DFT results

Q: What does DFT-r2SCAN give for magnesium metavanadate (space group C2/c, #15)?
A: The density is 3.04 g/cm³, the energy above competing phases is -12 meV/atom and the cohesive energy is 5.80 eV/atom.

Experiment gives TeO3 (α) a density of 5.07 g/cm³.
Q: What does DFT-r2SCAN give for tellurium trioxide (space group Im$\bar{3}$, #204)?
A: The density is 6.06 g/cm³, the energy above competing phases is 41 meV/atom and the cohesive energy is 3.59 eV/atom.

Task: estimate the DFT-r2SCAN result for AcO$_3$Ru (space group Pnma, #62).
Answer: density 9.54 g/cm³, energy above competing phases 54 meV/atom, cohesive energy 6.02 eV/atom and states at Fermi level 0.45 per eV per atom

Task: estimate the DFT-r2SCAN result for CMgN$_3$ScTi$_2$ (space group P4/mmm, #123).
Answer: density 4.46 g/cm³, energy above competing phases 127 meV/atom, cohesive energy 6.09 eV/atom and states at Fermi level 0.06 per eV per atom

In the lab, YAl2 (Fd-3m) shows a density of 3.933 g/cm³ (X-ray density).
Task: estimate the DFT-r2SCAN result for yttrium dialuminide (space group Cmmm, #65).
Answer: density 3.80 g/cm³, energy above competing phases 188 meV/atom, cohesive energy 4.16 eV/atom and states at Fermi level 0.51 per eV per atom

Task: estimate the r²SCAN+rVV10 result for Bi$_{30}$CrGdS$_8$Se$_{40}$ (space group P1, #1).
Answer: density 6.87 g/cm³, energy above competing phases 70 meV/atom and cohesive energy 3.17 eV/atom

Task: estimate the r²SCAN+U result for Cd$_2$Mg$_5$NiO$_8$ (space group P4/mmm, #123).
Answer: density 5.28 g/cm³ and energy above competing phases 102 meV/atom

Q: What does DFT-r2SCAN give for Al$_2$As$_4$GeZn (space group P$\bar{4}$2m, #111)?
A: The density is 4.49 g/cm³, the energy above competing phases is 24 meV/atom and the cohesive energy is 3.41 eV/atom.